Simulation summary

DFT-r2SCAN predicts that tetragonal Au2Pd5Y (I4/mmm) has a V_zz at the Y nucleus of 0.60 ×10²¹ V/m² and a η_Q(Y) of 0.00.
DFT-r2SCAN gives orthorhombic GaZn2Pt2Ti (Pmc2_1) a V/N of 15.3 Å3/atom.
DFT-r2SCAN predicts that orthorhombic Cu3Pt2Fe (Fddd) has a V/N of 13.0 Å3/atom.
r2SCAN+rVV10 gives monoclinic PdCd2Rb2Cl8 (C2/m) a ⟨q_Bader⟩(Rb) of 0.87 e, a ⟨q_Bader⟩(Cd) of 1.21 e, a ⟨q_Bader⟩(Pd) of 0.65 e and a ⟨q_Bader⟩(Cl) of -0.60 e.
DFT-r2SCAN gives YRh2Ga (R-3m) a V_zz at the Rh nucleus of -9.95 ×10²¹ V/m² and a η_Q(Rh) of 0.53.
DFT-r2SCAN gives monoclinic Zn3Mg3Sc2 (Pm) a L* value of 79, a CIELAB a* of 1, a b* of 4 and a C* of 4.
r2SCAN shifted to the HSE06 gap gives orthorhombic BaK4H6 (Cmcm) an E_onset (direct absorption, α = 1/μm) of 3.93 eV, a calculated absorption onset relative to the band gap of 0.05 eV, an E_onset (direct absorption, α = 10/μm) of 4.66 eV, a direct optical absorption coefficient α at λ = 589 nm of 0.00 per μm and an ideal solar cell efficiency η (thickness L = 0.5 μm, direct absorption) of 0.1 %.
r2SCAN+SOC gives hexagonal Li3P (P63/mmc) a VB spin splitting of 0.00 meV, a VB spin-splitting coefficient α of 0.00 eV Å, an energy separation of the spin-split conduction bands of 0.00 meV and a conduction-band spin-splitting coefficient α of 0.00 eV Å.
DFT-r2SCAN predicts that orthorhombic AlY3S6 (Cmc2_1) has a hole effective mass along c of 0.65 m0, a hole effective mass along a of 5.5 m0 and a hole effective mass along the b axis of 31 m0.
r2SCAN+rVV10 predicts that monoclinic ZrCaNa2Se4 (P2/m) has a V/N of 24.2 Å3/atom.
DFT-r2SCAN predicts that tetragonal Ir5Cr4V (P4/mmm) has a formation enthalpy of -0.30 eV per atom.
r2SCAN+U gives La2NiGeO6 (C2/m) a n(Ge 4s) per atom summed over filled states of 0.6, an occupied Ge 4s band center relative to the valence band maximum of -7.74 eV, a n(Ge 4p) per atom summed over filled states of 0.9, an occupied Ge 4p band center relative to the valence band maximum of -4.82 eV, a n(O 2p) per atom summed over filled states of 4.9 and an occupied O 2p band center relative to the valence band maximum of -2.48 eV.